When a single Pd adatom at a close-packed step of Ag(100) is calculated with transition-state theory on r2SCAN+rVV10 (remark: this method missed its lab check on barriers), the hopping rate per path for step descent at 25 °C is 4.7e-08 s⁻¹, the hopping rate per path for step descent at 100 °C is 0.00046 s⁻¹, the hopping rate per path for step descent at 250 °C is 16 s⁻¹ and the hopping rate per path for step descent at 400 °C is 5200 s⁻¹. When a single Au adatom at an A step (with a square microfacet) of Pt(111) is calculated with transition-state theory on r2SCAN+rVV10 with PBEsol's prefactor (remark: this method missed its lab check on barriers; the slab's magnetism may be an artefact), the hopping rate per path for step descent at 25 °C is 2.5e+09 s⁻¹, the hopping rate per path for step descent at 100 °C is 8.4e+09 s⁻¹ and the hopping rate per path for step descent at 250 °C is 3.3e+10 s⁻¹. When an isolated Mn adatom at the B-type step (triangular microfacet) on Ru(0001) is calculated with transition-state theory on r2SCAN+rVV10 with PBEsol's prefactor (remark: this method missed its lab check on barriers; the program warned about an electronic state; the slab's magnetism may be an artefact), the hopping rate per path for step descent at 25 °C is 12 s⁻¹, the hopping rate per path for step descent at 100 °C is 2200 s⁻¹, the hopping rate per path for step descent at 250 °C is 860000 s⁻¹ and the hopping rate per path for step descent at 400 °C is 2.4e+07 s⁻¹. When an isolated Cu adatom at the B-type step (triangular microfacet) on Zn(0001) is calculated with transition-state theory on PBEsol with r2SCAN+rVV10's prefactor (remark: the same calculation in r2SCAN+rVV10 missed its lab check on barriers; only a scale, as the barrier is under 3 kT), the hopping rate per path for step descent at 25 °C is 1.4e+11 s⁻¹, the hopping rate per path for step descent at 100 °C is 2.5e+11 s⁻¹, the hopping rate per path for step descent at 250 °C is 4.5e+11 s⁻¹ and the hopping rate per path for step descent at 400 °C is 6.3e+11 s⁻¹. When an isolated Ni adatom at a close-packed step edge of Ta(110) is calculated with transition-state theory on r2SCAN+rVV10 with PBEsol's prefactor (remark: this method missed its lab check on barriers; the program warned about an electronic state; the slab's magnetism may be an artefact), the hopping rate per path for step descent at 25 °C is 2.7e-09 s⁻¹, the hopping rate per path for step descent at 100 °C is 4.2e-05 s⁻¹, the hopping rate per path for step descent at 250 °C is 2.5 s⁻¹ and the hopping rate per path for step descent at 400 °C is 1100 s⁻¹. We ran transition-state theory on RPBE with r2SCAN+rVV10's prefactor on a single Bi adatom at an A step (with a square microfacet) of Ir(111) (remark: the same calculation in r2SCAN+rVV10 missed its lab check on barriers) and found that its hopping rate per path for step descent at 25 °C is 5.7e+09 s⁻¹, its hopping rate per path for step descent at 100 °C is 1.7e+10 s⁻¹ and its hopping rate per path for step descent at 250 °C is 5.8e+10 s⁻¹. We ran transition-state theory on r2SCAN+rVV10 on an isolated Zn adatom at the B-type step (triangular microfacet) on Au(111) (remark: this method missed its lab check on barriers) and found that its hopping rate per path for step descent at 25 °C is 4.9e+09 s⁻¹, its hopping rate per path for step descent at 100 °C is 1.7e+10 s⁻¹ and its hopping rate per path for step descent at 250 °C is 6.9e+10 s⁻¹. When a single Bi adatom at a B step (with a triangular microfacet) of Hf(0001) is calculated with transition-state theory on PBEsol (remark: the same calculation in r2SCAN+rVV10 missed its lab check on barriers), the hopping rate per path for step descent at 25 °C is 1.3 s⁻¹, the hopping rate per path for step descent at 100 °C is 310 s⁻¹, the hopping rate per path for step descent at 250 °C is 150000 s⁻¹ and the hopping rate per path for step descent at 400 °C is 4.7e+06 s⁻¹. We ran transition-state theory on PBEsol on an isolated Mn adatom at the B-type step (triangular microfacet) on Pd(111) (remark: the same calculation in r2SCAN+rVV10 missed its lab check on barriers) and found that its hopping rate per path for step descent at 25 °C is 3.1 s⁻¹, its hopping rate per path for step descent at 100 °C is 770 s⁻¹, its hopping rate per path for step descent at 250 °C is 410000 s⁻¹ and its hopping rate per path for step descent at 400 °C is 1.3e+07 s⁻¹. We ran transition-state theory on RPBE with PBEsol's prefactor on a single Ni adatom at an A step (with a square microfacet) of Ti(0001) (remark: the same calculation in r2SCAN+rVV10 missed its lab check on barriers) and found that its hopping rate per path for step descent at 25 °C is 4.9e-07 s⁻¹, its hopping rate per path for step descent at 100 °C is 0.0029 s⁻¹, its hopping rate per path for step descent at 250 °C is 58 s⁻¹ and its hopping rate per path for step descent at 400 °C is 14000 s⁻¹. When an isolated Sb adatom at a close-packed step edge of W(110) is calculated with transition-state theory on PBEsol with r2SCAN+rVV10's prefactor (remark: the same calculation in r2SCAN+rVV10 missed its lab check on barriers), the hopping rate per path for step descent at 25 °C is 0.022 s⁻¹, the hopping rate per path for step descent at 100 °C is 14 s⁻¹, the hopping rate per path for step descent at 250 °C is 21000 s⁻¹ and the hopping rate per path for step descent at 400 °C is 1.2e+06 s⁻¹. We ran transition-state theory on PBEsol with r2SCAN+rVV10's prefactor on a single Mg adatom at an A step (with a square microfacet) of Cu(111) (remark: the same calculation in r2SCAN+rVV10 missed its lab check on barriers) and found that its hopping rate per path for step descent at 25 °C is 26000 s⁻¹, its hopping rate per path for step descent at 100 °C is 1e+06 s⁻¹, its hopping rate per path for step descent at 250 °C is 6.9e+07 s⁻¹ and its hopping rate per path for step descent at 400 °C is 7.1e+08 s⁻¹.